Calculated properties

ωB97M-V//ωB97X-D3(BJ) gives gaseous SeH(OSiMe3) (name: hydrido(trimethylsiloxo)selenium) an energy change of the cation on relaxation from the neutral geometry of -0.61 eV. PBEsol predicts that Y at the Σ17 (530)[001] symmetric tilt grain boundary in bcc Mo (one solute atom per 0.87 nm²) (remark: only its sign in r2SCAN was checked against measurements) has a ΔW$_{sep}$ per solute atom (Rice-Wang), as-cleaved solute site, negative for embrittlement of -1.21 eV. TASK on r2SCAN geometries gives cubic BN (F-43m) with O on 1.56% of the N sites (1.3×10²¹ cm⁻³) (periodic array of neutral dopants, at the undoped r2SCAN lattice, no spin-orbit coupling) (remark: not checked against measurements) a cell volume times rms matrix element of the dopant potential between conduction states separated by 1.74 Å⁻¹ and lying 0.00 eV from the band edge of 110 eV Å³. r²SCAN gives Be diffusing interstitially in hafnium nitride (HfN) in Fm$\bar{3}$m (remark: not checked against measurements) a migration energy for three-dimensional diffusion of 1.95 eV, a dissolution energy of Be at the rate-limiting saddle point (reference: bulk beryllium) of 6.82 eV, an energy of the true interstitial relative to the lowest-energy configuration, in which it occupies a host site of 0.59 eV and a direct interstitial hopping barrier (no intermediate substitutional configuration) of 1.36 eV. RPBE on r2SCAN+rVV10 geometries gives ferroelectric orthorhombic (Pca2_1) Hf$_{0.5}$Zr$_{0.5}$O$_{2}$(111) sandwiched between short-circuited Pt(111) electrodes (6 cation planes thick, ordered alloy, fcc Pt strained to fit the film, abrupt single-domain model, polarization counted from cubic fluorite, with 1 O removed for each outermost cation at its top interface, at the top electrode) (remark: the same calculation in r2SCAN+rVV10 missed its lab check; an electrode reconstructed; includes any change in the interface's bonding) a change in electron barrier height on polarisation reversal (pointing away from the electrode minus towards it) of 0.38 eV. r²SCAN predicts that a B atom occupying a C lattice site adjacent to a P atom occupying a C lattice site ($\mathrm{B_{C}}$–$\mathrm{P_{C}}$) in 4H-silicon carbide (4H polytype, charge 0, on the C site with 4 Si at 1.89 Å and the C site with 4 Si at 1.88 to 1.90 Å, atom: Si with 2 C at 1.86 to 1.87 Å, 1 B at 1.89 Å and 1 P at 2.15 Å, 1.9 Å from the defect) has a net Bader charge on Si in the ground state of 2.49 e and a Bader charge difference Δq of Si (defective minus pristine crystal) of -0.25 e. HISS predicts that interstitial O in non-crystalline In-Zn oxide of metal ratio In:Zn = 1:1 (at a site where it rests at charge 0 as a peroxide ion, with O bonded to In at 2.19 Å, In at 2.23 Å, In at 2.30 Å, and O bonded to Zn at 1.99 Å, In at 2.27 Å) (remark: a learned potential made the glass; not checked against measurements, and a related check on crystals missed; a single hole may be bound too weakly; one site in one model; includes a lasting rearrangement of the glass) has an E(-/2-) - E$_{VBM}$ of 0.86 eV. PBEsol predicts that the solute Si on the (111) surface of Co in Fm-3m (unreconstructed, with the B step (close-packed, with a triangular microfacet), on the vicinal (332) surface with terraces 11.3 Å wide, one Si per 7.3 Å of step, with Si as an adatom on the terrace, in an hcp hollow) has a local magnetic moment on Si of 0.1 μ_B. binary-encounter-Bethe (BEB) theory on G0W0 levels//ωB97X-D3(BJ) predicts that gaseous TaClBr (name: bromochlorotantalum) (remark: not checked against measurements; a ground state's spin is unsure) has a total electron ionization cross section at 10 eV of 0.510 Å², a total electron ionization cross section at 12 eV of 1.27 Å², a total electron ionization cross section at 15 eV of 3.62 Å², a total electron ionization cross section at 20 eV of 7.01 Å², a total electron ionization cross section at 30 eV of 10.8 Å² and a total electron ionization cross section at 50 eV of 13.2 Å². ωB97M-V/C-PCM//B3LYP-D4 gives W–O bond cleavage in WO$_{2}$(OH)-OWO$_{2}$OH (a cluster model of WO$_{3}$) by HF$_{2}$⁻ in aqueous solution (2 additional explicit H₂O, etchant at 1 mol L⁻¹, path starting with binding of the new group at the metal center) (remark: this method missed its lab check; no saddle was found, so a constrained structure stands in for it; includes the metal's uptake of water; the metal may hold too few waters; forms with a further bridge, which can be much lower, were left out) a TS3 free energy vs. free reactants (W-O bond rupture, 25 °C) of -104.6 kJ mol⁻¹. r2SCAN + harmonic transition-state theory predicts that P migration by the interstitial mechanism in CoSi2 in Fm-3m (at rest P takes a site of Co and pushes that atom out, under 1 bar of P2, as if the solution stayed dilute and no compound formed) (remark: not checked against measurements; reaching this path from the most stable site may cost more) has a log₁₀ of the permeability Φ (atoms m⁻¹ s⁻¹) at 100 °C of -23.5, a log₁₀ of the permeability Φ (atoms m⁻¹ s⁻¹) at 400 °C of -5.0 and a log₁₀ of the permeability Φ (atoms m⁻¹ s⁻¹) at 800 °C of 3.6. r2SCAN+rVV10 gives Mg-Hf co-doped wurtzite GaN with 8.33% Mg and 8.33% Hf on the cation sites ((0001) epitaxial film, biaxial strain of +2%, alloy modelled by one Ga$_{40}$Mg$_{4}$Hf$_{4}$N$_{48}$ SQS, spatially uniform P reversal passing through hexagonal BN-like layers) (remark: this method missed its lab check; real films switch at far lower fields) an intrinsic E$_{c}$ from the steepest slope of the path (forward) of 28.3 MV/cm and an ideal coercive field from the steepest point of the switching energy profile, backward of 28.0 MV/cm.